First-principles data

HSE06 predicts that the (11$\bar{2}$0) facet of trigonal SnAg$_{6}$Sr$_{2}$ (No. 164) (film 11.9 angstroms in thickness) (remark: doubtful: it includes the strain energy of another functional's geometry) has a surface energy of 0.6 J/m2.

r²SCAN gives the (010) facet of monoclinic Al$_{4}$InPAs$_{4}$ (No. 8) (film 4.0 angstroms in thickness) a surface energy of 0.7 J/m2.